Calculated properties

## Y₂CoNi₃Si₄ (P-4m2, tetragonal)
r²SCAN results
net magnetization: 0.08 μB/atom

## Co₃Ni₂Cu₂ (R3m, rhombohedral), at 3 GPa
MS-B86bl results
net magnetization: 0.93 μB/atom

## Pt₅Ni₃ (R-3m, rhombohedral)
BEEF-vdW results
net magnetization: 0.47 μB/atom

## Co₂PtNiSi₄ (Amm2, orthorhombic)
WC results
net magnetization: 0.06 μB/atom

## VNb₂WSe₈ (Pmm2, orthorhombic)
r2SCAN+D3(BJ) results
remark: doubtful
net magnetization: 0.20 μB/atom

## ordered MnSe₀.₅Te₀.₅ (Pmmn, orthorhombic), +3% biaxial strain in the (001) plane, other dimensions held
GGA-PBEsol results
remark: not the ground state
net magnetization: 2.19 μB/atom

## CrFePt₂ (Pmm2, orthorhombic)
GGA-PBEsol results
remark: not the ground state; doubtful
net magnetization: 0.53 μB/atom

## stannite-type CuMn₂InSe₄ (I-42m, tetragonal), +1% uniaxial strain along [110]
r2SCAN+rVV10 results
net magnetization: 0.00 μB/atom

## dicobalt boride (I4/mcm, tetragonal), +0.5% uniaxial strain along [110]
optB86b-vdW results
net magnetization: 0.57 μB/atom
experimental value: unstrained Co2B (I4/mcm): saturation moment per atom 0.507 μB (printed per 3d atom)

## Sr₂FeIr₄Ge₃ (P-4m2, tetragonal), +1.5% uniaxial strain along [110]
r²SCAN results
net magnetization: 0.37 μB/atom

## Y₂Co₄Si₃P (P4mm, tetragonal), +2% uniaxial strain along [110]
GGA-PBEsol results
net magnetization: 0.08 μB/atom

## C18H19Cl2FeN6O3S2 (Cc)
RS-DDH results
net magnetization: 0.10 μB/atom

## C₄H₁₂Br₄FeAs (F-43m, cubic)
mBEEF results
net magnetization: 0.23 μB/atom

## PuPd₃C (Pm-3m, cubic)
GGA-PBEsol results
net magnetization: 1.03 μB/atom

## Hf2MnAu9 (P4/mmm)
GGA-PBEsol results
remark: doubtful
net magnetization: 0.39 μB/atom

## inverse Heusler Mn₂CoAl
WC results
remark: doubtful
net magnetization: 0.50 μB/atom
experimental value: saturation moment per atom 0.5 μB (inverse Heusler)